Q: What does DFT (r2SCAN) give for Sr2SnO2Se2 in C2/m (at 300 K)?
A: The intragranular κ_lat along the a axis (grain size 100 nm) is 2.8 W/m-K, the lattice contribution to the thermal conductivity along b within one grain of size 100 nm is 3.5 W/m-K and the lattice thermal conductivity along the c axis within a single 100 nm grain is 1.9 W/m-K.

Task: estimate the r²SCAN+rVV10 result for Ba₄SeTe₃ in Pmmm (calculated at 300 K).
Answer: intragranular κ_lat along the a axis (grain size 100 nm) 3.0 W/m-K, lattice contribution to the thermal conductivity along b within one grain of size 100 nm 3.3 W/m-K and lattice thermal conductivity along the c axis within a single 100 nm grain 2.9 W/m-K

Q: What does DFT (r2SCAN) give for NNiOSc in P4/mmm (calculated at 300 K)?
A: The intragranular κ_lat along the a axis (grain size 100 nm) is 10 W/m-K, the lattice contribution to the thermal conductivity along b within one grain of size 100 nm is 10 W/m-K and the lattice thermal conductivity along the c axis within a single 100 nm grain is 8.6 W/m-K.

Q: What does DFT (r2SCAN) give for Nb₂O₅ in P2₁2₁2₁ (calculated at 600 K)?
A: The intragranular κ_lat along the a axis (grain size 100 nm) is 1.8 W/m-K, the lattice contribution to the thermal conductivity along b within one grain of size 100 nm is 1.4 W/m-K and the lattice thermal conductivity along the c axis within a single 100 nm grain is 1.7 W/m-K.

Task: estimate the DFT (r2SCAN) result for Ca₂GeO₄ in Fddd (calculated at 600 K).
Answer: intragranular κ_lat along the a axis (grain size 100 nm) 2.8 W/m-K, lattice contribution to the thermal conductivity along b within one grain of size 100 nm 3.2 W/m-K and lattice thermal conductivity along the c axis within a single 100 nm grain 3.3 W/m-K

Q: What does r²SCAN+rVV10 give for Mo₃Se₈V in P-6m2 (calculated at 300 K)?
A: The intragranular κ_lat along the a axis (grain size 100 nm) is 20 W/m-K, the lattice contribution to the thermal conductivity along b within one grain of size 100 nm is 20 W/m-K and the lattice thermal conductivity along the c axis within a single 100 nm grain is 0.46 W/m-K.

Q: What does DFT (r2SCAN) give for NiP₄Si₃ in I-42m (calculated at 600 K)?
A: The intragranular κ_lat along the a axis (grain size 100 nm) is 11 W/m-K, the lattice contribution to the thermal conductivity along b within one grain of size 100 nm is 11 W/m-K and the lattice thermal conductivity along the c axis within a single 100 nm grain is 8.5 W/m-K.

Q: What does DFT (r2SCAN) give for Ag₂AlGaO₄ in I-4 (calculated at 300 K)?
A: The intragranular κ_lat along the a axis (grain size 100 nm) is 1.0 W/m-K, the lattice contribution to the thermal conductivity along b within one grain of size 100 nm is 1.0 W/m-K and the lattice thermal conductivity along the c axis within a single 100 nm grain is 0.78 W/m-K.

Q: What does DFT (r2SCAN) give for BaMg2Si2O7 in C2/c (at 300 K)?
A: The intragranular κ_lat along the a axis (grain size 100 nm) is 1.1 W/m-K, the lattice contribution to the thermal conductivity along b within one grain of size 100 nm is 1.7 W/m-K and the lattice thermal conductivity along the c axis within a single 100 nm grain is 1.5 W/m-K.

Q: What does DFT (r2SCAN) give for Ca2MnGaS5 in Cmc21 (at 300 K)?
A: The intragranular κ_lat along the a axis (grain size 100 nm) is 3.9 W/m-K, the lattice contribution to the thermal conductivity along b within one grain of size 100 nm is 0.98 W/m-K and the lattice thermal conductivity along the c axis within a single 100 nm grain is 1.1 W/m-K.

Q: What does DFT (r2SCAN) give for Br₂H₁₂Sr₇ in P-6 (calculated at 300 K)?
A: The intragranular κ_lat along the a axis (grain size 100 nm) is 2.1 W/m-K, the lattice contribution to the thermal conductivity along b within one grain of size 100 nm is 2.1 W/m-K and the lattice thermal conductivity along the c axis within a single 100 nm grain is 4.7 W/m-K.

Task: estimate the DFT (r2SCAN) result for CaZn7O8 in P3m1 (at 300 K).
Answer: intragranular κ_lat along the a axis (grain size 100 nm) 7.5 W/m-K, lattice contribution to the thermal conductivity along b within one grain of size 100 nm 7.5 W/m-K and lattice thermal conductivity along the c axis within a single 100 nm grain 8.8 W/m-K

Task: estimate the r²SCAN+rVV10 result for CuO₈Pt₃ in R-3m (calculated at 300 K) (remark: metallic, and in good metals electrons carry most of the heat; the lattice part leaves out scattering by electrons, so may be too high).
Answer: intragranular κ_lat along the a axis (grain size 100 nm) 28 W/m-K, lattice contribution to the thermal conductivity along b within one grain of size 100 nm 28 W/m-K and lattice thermal conductivity along the c axis within a single 100 nm grain 1.9 W/m-K

Q: What does DFT (r2SCAN) give for CuLa₃O₆ in P2/m (calculated at 300 K)?
A: The intragranular κ_lat along the a axis (grain size 100 nm) is 4.2 W/m-K, the lattice contribution to the thermal conductivity along b within one grain of size 100 nm is 4.2 W/m-K and the lattice thermal conductivity along the c axis within a single 100 nm grain is 3.7 W/m-K.

Task: estimate the DFT (r2SCAN) result for BaMgO₂ in Cmcm (calculated at 600 K).
Answer: intragranular κ_lat along the a axis (grain size 100 nm) 3.5 W/m-K, lattice contribution to the thermal conductivity along b within one grain of size 100 nm 1.9 W/m-K and lattice thermal conductivity along the c axis within a single 100 nm grain 2.9 W/m-K

Q: What does DFT (r2SCAN) give for ErNaSe₂ in R-3m (calculated at 600 K)?
A: The intragranular κ_lat along the a axis (grain size 100 nm) is 1.8 W/m-K, the lattice contribution to the thermal conductivity along b within one grain of size 100 nm is 1.8 W/m-K and the lattice thermal conductivity along the c axis within a single 100 nm grain is 0.60 W/m-K.

Q: What does DFT (r2SCAN) give for BiSiF7 in P21 (at 300 K)?
A: The intragranular κ_lat along the a axis (grain size 100 nm) is 1.0 W/m-K, the lattice contribution to the thermal conductivity along b within one grain of size 100 nm is 1.2 W/m-K and the lattice thermal conductivity along the c axis within a single 100 nm grain is 0.91 W/m-K.

Q: What does DFT (r2SCAN) give for GeN₃P in P2₁ (calculated at 600 K)?
A: The intragranular κ_lat along the a axis (grain size 100 nm) is 10 W/m-K, the lattice contribution to the thermal conductivity along b within one grain of size 100 nm is 11 W/m-K and the lattice thermal conductivity along the c axis within a single 100 nm grain is 10 W/m-K.

Q: What does DFT (r2SCAN) give for MgO₈Si₂Sr₃ in C2/c (calculated at 600 K)?
A: The intragranular κ_lat along the a axis (grain size 100 nm) is 1.4 W/m-K, the lattice contribution to the thermal conductivity along b within one grain of size 100 nm is 1.2 W/m-K and the lattice thermal conductivity along the c axis within a single 100 nm grain is 1.3 W/m-K.

Task: estimate the r²SCAN+U result for MgMnO₃ in Pnma (calculated at 600 K).
Answer: intragranular κ_lat along the a axis (grain size 100 nm) 3.3 W/m-K, lattice contribution to the thermal conductivity along b within one grain of size 100 nm 3.6 W/m-K and lattice thermal conductivity along the c axis within a single 100 nm grain 3.1 W/m-K

Task: estimate the DFT (r2SCAN) result for β-O₂Pb in P4₂/mnm (calculated at 300 K).
Answer: intragranular κ_lat along the a axis (grain size 100 nm) 8.3 W/m-K, lattice contribution to the thermal conductivity along b within one grain of size 100 nm 8.3 W/m-K and lattice thermal conductivity along the c axis within a single 100 nm grain 10 W/m-K

Q: What does r²SCAN+U give for La4FeGa3O12 in P-1 (at 300 K)?
A: The intragranular κ_lat along the a axis (grain size 100 nm) is 3.3 W/m-K, the lattice contribution to the thermal conductivity along b within one grain of size 100 nm is 3.1 W/m-K and the lattice thermal conductivity along the c axis within a single 100 nm grain is 2.9 W/m-K.

Task: estimate the DFT (r2SCAN) result for B₄TbW in Pbam (calculated at 600 K).
Answer: intragranular κ_lat along the a axis (grain size 100 nm) 9.0 W/m-K, lattice contribution to the thermal conductivity along b within one grain of size 100 nm 7.4 W/m-K and lattice thermal conductivity along the c axis within a single 100 nm grain 8.4 W/m-K

Q: What does r²SCAN+U give for O₆Rb₃Sr₂U in C2/m (calculated at 600 K)?
A: The intragranular κ_lat along the a axis (grain size 100 nm) is 1.6 W/m-K, the lattice contribution to the thermal conductivity along b within one grain of size 100 nm is 1.5 W/m-K and the lattice thermal conductivity along the c axis within a single 100 nm grain is 1.2 W/m-K.

Q: What does DFT (r2SCAN) give for AlAs₂Li₃Mo₂O₁₄ in P-1 (calculated at 300 K)?
A: The intragranular κ_lat along the a axis (grain size 100 nm) is 1.9 W/m-K, the lattice contribution to the thermal conductivity along b within one grain of size 100 nm is 2.0 W/m-K and the lattice thermal conductivity along the c axis within a single 100 nm grain is 1.5 W/m-K.

Task: estimate the r²SCAN+U result for CrNbO₄ in C2/m (calculated at 300 K).
Answer: intragranular κ_lat along the a axis (grain size 100 nm) 8.8 W/m-K, lattice contribution to the thermal conductivity along b within one grain of size 100 nm 16 W/m-K and lattice thermal conductivity along the c axis within a single 100 nm grain 8.9 W/m-K

Task: estimate the DFT (r2SCAN) result for 6H-BaTcO3 in P63/mmc (at 600 K).
Answer: intragranular κ_lat along the a axis (grain size 100 nm) 2.4 W/m-K, lattice contribution to the thermal conductivity along b within one grain of size 100 nm 2.4 W/m-K and lattice thermal conductivity along the c axis within a single 100 nm grain 2.2 W/m-K

Q: What does r²SCAN+U give for Co₂O₅P in C2/c (calculated at 300 K)?
A: The intragranular κ_lat along the a axis (grain size 100 nm) is 5.8 W/m-K, the lattice contribution to the thermal conductivity along b within one grain of size 100 nm is 5.3 W/m-K and the lattice thermal conductivity along the c axis within a single 100 nm grain is 4.4 W/m-K.

Task: estimate the r²SCAN+U result for O₉P₂SrV₂ in Pnma (calculated at 300 K).
Answer: intragranular κ_lat along the a axis (grain size 100 nm) 1.5 W/m-K, lattice contribution to the thermal conductivity along b within one grain of size 100 nm 1.7 W/m-K and lattice thermal conductivity along the c axis within a single 100 nm grain 1.2 W/m-K

Q: What does DFT (r2SCAN) give for AgAlCd₂S₄ in I-42m (calculated at 300 K)?
A: The intragranular κ_lat along the a axis (grain size 100 nm) is 1.3 W/m-K, the lattice contribution to the thermal conductivity along b within one grain of size 100 nm is 1.3 W/m-K and the lattice thermal conductivity along the c axis within a single 100 nm grain is 1.1 W/m-K.

Q: What does DFT (r2SCAN) give for KPS₄Sn in P2₁/c (calculated at 300 K)?
A: The intragranular κ_lat along the a axis (grain size 100 nm) is 0.40 W/m-K, the lattice contribution to the thermal conductivity along b within one grain of size 100 nm is 0.46 W/m-K and the lattice thermal conductivity along the c axis within a single 100 nm grain is 0.31 W/m-K.

Task: estimate the DFT (r2SCAN) result for NiAs-type MgSe in P63/mmc (at 600 K).
Answer: intragranular κ_lat along the a axis (grain size 100 nm) 1.9 W/m-K, lattice contribution to the thermal conductivity along b within one grain of size 100 nm 1.9 W/m-K and lattice thermal conductivity along the c axis within a single 100 nm grain 2.5 W/m-K